Simulation summary

According to r²SCAN, PtS (platinous sulfide) [P4_2/m, #84] has a density of 10.96 g/cm^3, a signed distance to the hull of all other phases (positive above) of 36 meV/atom and an E_coh per atom of 4.83 eV per atom. As measured, PtS (P42/mmc) has a cohesive energy of 921 kJ/mol (heats of formation). As measured, PtS (tetragonal, P42/mmc) has a density of 10.25 g/cm³ (298 K).